Calculated properties

PBE0-D4//rev-vdW-DF2 run on the sublimation Ga2(NEt2)2(tBu)2Cl2(s) → Ga2(NEt2)2(tBu)2Cl2(g), molecular crystal, space group P-1, 1 formula unit per primitive cell (remark: the same calculation in rev-vdW-DF2 missed its lab check on differences between like compounds) finished: sublimation energy excluding zero-point and thermal contributions = 118.5 kJ mol⁻¹, ΔH_subl at T = 298 K = 115.6 kJ mol⁻¹, dispersion component (D4) of the static energy of sublimation = 128.3 kJ mol⁻¹
r2SCAN+rVV10 run on TaN(001)/Pca2_1-HfO2(001)/TaN(001) capacitor under short-circuit boundary conditions, d = 8 cation planes, B1-phase TaN strained to be commensurate with the film, one domain, abrupt junctions, P referred to the cubic fluorite parent phase (remark: the same calculation in HSE06 missed its lab check; the electrode is strained by up to 6.4%; an electrode reconstructed) finished: conduction-band offset from the electrode Fermi level (P away from the interface) = 1.80 eV, n-type SBH (polarization into the interface) = 1.05 eV, hole injection barrier at the electrode from which the polarization points away = 3.14 eV, E_F − E_V at the interface that the polarisation points towards = 3.88 eV